First-principles data

formula, system, method, remark, result
Hf(N(CH3)2)2(NH) adsorbed on Hf/N-terminated HfN(100), -, rev-vdW-DF2, the program warned about an electronic state, "shortest interfacial Hf–N bond, adsorbate Hf to surface N 2.08 Å; minimum Hf-Hf bond length between adsorbate and surface 3.08 Å; shortest interfacial N–Hf bond, adsorbate N to surface Hf 2.13 Å; longest Hf-N bond length in the adsorbate 2.25 Å; longest C-N bond length in the adsorbate 1.48 Å"
HfBr4 adsorbate on TiN(111) capped with a saturated NH layer in place of the next N layer, "coverage 1.08 per nm², intact", vdW-DF2, an idealized termination, closest bonding distance of adsorbate Hf to surface N 2.35 Å